First-principles data

SnSi3 (space group P-4m2) was studied in DFT-PBEsol (remark: doubtful: the gap is so narrow that the bands may be crossed or inverted), where its calculated band gap equals 0.09 eV.

cubic Li2PdIn intermetallic (space group F-43m, cubic) (+2% axial strain along [111] at fixed cross-section) was studied in DFT-PBEsol, where its density of states at the Fermi level equals 0.389 states/eV per atom and its average band velocity magnitude at E_F equals 8.567 10⁵ m/s.

Within DFT-PBE, hexagonal TiTa8AlC6 (titanium tantalum aluminum carbide) (space group P-6m2, hexagonal) (-3% axial strain along [11-20] at fixed cross-section) (remark: doubtful: the cells may differ in a second way, such as a distortion that only some of them made, so their differences needn't come from the stated change) is found to have a magnetic moment of 0.04 μ_B/atom.

Within DFT-PBE, monoclinic MnSbSe2I (space group C2/m, monoclinic) ((001) plane strained biaxially by +1.5%) is found to have a maximum local spin moment of 4.321 μB, a ΔE vs. the undeformed cell of 2.293 meV per atom and a mean in-plane normal stress in the tension-positive convention of 0.876 GPa.

Within MACE-MPA-0 (machine-learned potential), Zr4Ti3N7 (space group C2/m) (-2% biaxial strain in the (001) plane) is found to have a volume of 10.9 A^3/atom.

Within DFT-PBEsol, rhombohedral Ti2CSi (space group R-3m, rhombohedral) ((10-10) plane strained biaxially by +1.5%) is found to have an a of 3.014 Å, a lattice parameter c of 19.58 Å, a crystal density of 4.340 g cm⁻³, an average nearest-neighbor distance of 2.251 Å, a shortest C–neighbor distance in the first coordination shell of 2.094 Å and a first-shell C bond distance (max.) of 2.113 Å.

Within PET-OMat-S (machine-learned potential), tetragonal SnSi6C7 (space group I-4m2, tetragonal) (ε_biax = +2% in the (001) plane, all other strains zero) is found to have a ΔE vs. the undeformed cell of 12.27 meV per atom and a mean in-plane normal stress in the tension-positive convention of 8.404 GPa.

Within DFT-r2SCAN, orthorhombic Mg2CdWO6 (magnesium cadmium tungsten oxide) (space group Imm2, orthorhombic) is found to have an a of 6.061 Å, a b-axis length of 6.345 Å, a lattice parameter c of 7.747 Å, a crystal density of 4.914 g cm⁻³ and an average nearest-neighbor distance of 1.922 Å.